With PET-MAD-S 1.6 (machine-learned potential), we obtain for Al5P2As3 [R3m] a lowest zone-center optical phonon frequency (negative if imaginary) of 55.33 cm⁻¹, an isotropic average of the lattice thermal conductivity tensor at 300 K of 56.14 W/mK, a phonon thermal conductivity perpendicular to the c-axis at 300 K of 64.98 W/mK, a c-axis phonon thermal conductivity κph at T = 300 K of 38.45 W/mK and an average lattice thermal conductivity of the isotopically pure crystal at 300 K of 56.14 W/mK. With DFT (PBEsol), we obtain for BiLaO₄ [C2/c] a lowest zone-center optical phonon frequency (negative if imaginary) of 91.67 cm⁻¹. With r2SCAN+D3(BJ), we obtain for AlInCd₃S₆ [R3m] (keeping the Zn₃InAlS₆ lattice) a lowest zone-center optical phonon frequency (negative if imaginary) of -38.01 cm⁻¹. Calculations on LaFBr₂ [P6₃/mmc] (under uniaxial strain of -1.5% in the [112̄0] direction) with rVV10 yield a lowest zone-center optical phonon frequency (negative if imaginary) of 20.50 cm⁻¹.